cerium rhodium silicide CeRh2Si (Cmcm), (1 7 0) slab by r2SCAN -> surface energy 1.52 J/m2
titanium nitride Ti5N4 (C2/m) by r2SCAN -> density 5.19 g/cm³, cohesive energy 6.53 eV/atom, states at Fermi level 0.501 per eV per atom
Sc2MoO6 (P42/mnm), (100) surface by r2SCAN -> surface energy 0.99 J/m2
MnAs2O6 (P-31m) by r2SCAN+U (remark: without scattering by spins) -> lattice thermal conductivity along a at 300 K by the Boltzmann equation in r2SCAN+U 18.27 W/(m K), lattice thermal conductivity along b at 300 K by the Boltzmann equation in r2SCAN+U 18.27 W/(m K), lattice thermal conductivity along c at 300 K by the Boltzmann equation in r2SCAN+U 6.67 W/(m K), lattice thermal conductivity in its best direction at 300 K by the Boltzmann equation in r2SCAN+U 18.27 W/(m K), mean lattice thermal conductivity with one isotope of each element at 300 K by the Boltzmann equation in r2SCAN+U 14.42 W/(m K)
ordered In0.5Ga0.5N (Pmc21), elements: metals by HSE06 -> energy of the cheapest swap of two unlike atoms 0.14 eV
Ta2Be3Zn (P63/mmc), (10-13) surface by r2SCAN+rVV10 -> surface energy 2.98 J/m2
Pt2PdSi (C2/m) by r2SCAN -> volume 14.7 Å³/atom
Tm2Hg intermetallic (I4/mmm), (1 1 0) slab by r2SCAN+rVV10 -> work function 3.41 eV
Fe7Ni3 (P4/mmm) by r2SCAN -> width of the hyperbolic range of photon energy 0.00 eV, chroma C* 2, lightness L* 80, redness a* -1, yellowness b* -1, least plasma energy over polarisations 5.89 eV
silver gallium aluminum oxide Ag2GaAlO4 (P-3m1), temperature: 300, bands: hse06, carriers: holes, doping: 19 by strained cells' levels (r2SCAN, without spin-orbit coupling) -> holes' deformation potential 3.6 eV
Cd2Si2As3P (C2), (2 1 0) slab by r2SCAN -> surface energy 0.70 J/m2
Ba3Ir(CN)3 (P63/m) by r2SCAN -> formation energy -0.78 eV/atom
scandium trihydroxide (R-3), (02-21) slab by r2SCAN (remark: may be polar) -> surface energy 1.62 J/m2
zirconium indium carbide Zr5In2C3 (R-3m), (01-18) slab by r2SCAN -> work function 3.24 eV
molybdenum mononitride (P63/mmc) by r2SCAN -> bulk modulus 372 GPa [expt.: MoN (δ, hexagonal): bulk modulus = 345 GPa]
radium aluminum oxide Ra4Al2O7 (P21/c) by r2SCAN -> density 7.46 g/cm³, energy above competing phases 6 meV/atom, cohesive energy 5.51 eV/atom
K2TiO3 (Cmcm) by HSE06 -> static dielectric constant 14.8
wurtz-stannite Li2CdGeO4 by r2SCAN+rVV10, without spin-orbit coupling, over all directions -> electron effective mass 0.37 m_e
Ca3UN4 (I4/mmm) by HSE06 -> calculated least direct gap 2.61 eV
lanthanum copper selenide LaCuSe2 (P21/c) by TASK -> calculated excess of the least direct gap over the band gap in TASK 0.00 eV
titanium zinc nitride Ti4ZnN2 (P63/mmc), double counting: following, bands: r2scan, kelvin: 600, wavelength: 5000 by r2SCAN+DMFT at 600 K with no U on the anions, paramagnetic, from the conductivity under 0.5 eV -> plasma energy of the conductivity under 0.5 eV by DMFT 3.67 eV
calcium indium arsenide Ca5In2As6 (Pbam) by r2SCAN+rVV10 -> volume 25.0 Å³/atom
InAlP2 (P-4m2) by TASK -> calculated excess of the least direct gap over the band gap in TASK 0.44 eV
Cu3In3O8 (P21/c) by r2SCAN+rVV10 with the gap of HSE06, with independent particles -> film's extinction coefficient k at 365 nm 0.91, film's refractive index n at 365 nm 2.14
Bi2Ge3O9 (P63/m) by an optimally tuned hybrid with spin-orbit coupling -> calculated band gap 5.15 eV
D03 Fe3Ge, double counting: fixed, bands: r2scan, kelvin: 600, wavelength: 5000 by r2SCAN+DMFT at 600 K with a fixed double counting -> paramagnet's gap in DMFT's optics 0.0 eV, reflectance at 5000 nm by DMFT 79 %, absorption coefficient at 5000 nm by DMFT 21.6 per μm, weight of the conductivity under 0.5 eV by DMFT, as a share of the bands' 107 %, solar absorptance of a flat surface by DMFT 40.1 %, daylight transmittance of a metal's 10 nm film by DMFT 25 %
La2SbO (P4/nmm) by phonons alone in r2SCAN, at 300 K -> mean free path of electrons at 300 K 5.2 nm
ilmenite-type ZnSnO3 (R-3) by r2SCAN, averaged at 300 K, over all directions -> mean hole mass 3.46 mₑ
potassium lithium vanadium oxide K2LiVO4 (C2/m) by r2SCAN -> magnetic moment 0.00 μB/atom
indium chromium technetium selenide InCr3Tc2Se8 (R-3m) by PBEsol+U -> electronic permittivity 22.79, lowest optical vibration 63 cm⁻¹, highest vibration at Γ, with the longitudinal shift 272 cm⁻¹, largest principal refractive index 4.91, mean Born charge of In 4.22 e
barium tin oxide BaSn2O3 (C2/c) by r2SCAN+rVV10 -> magnetic moment 0.00 μB/atom
Pr2MgGe3 (Pnma) by r2SCAN -> density 5.95 g/cm³, energy above competing phases 7 meV/atom, states at Fermi level 0.12 per eV per atom